Computed values

Compound	Space group	Case	Functional	Atomic magnetic moment of silver [μB]	Ω_rel [Å3]	Minimum Ag-Al distance [Å]	Minimum Ag-V distance [Å]
V2AlC	P63/mmc	silver in an interstitial position	r2SCAN	0	19.5	2.23	2.74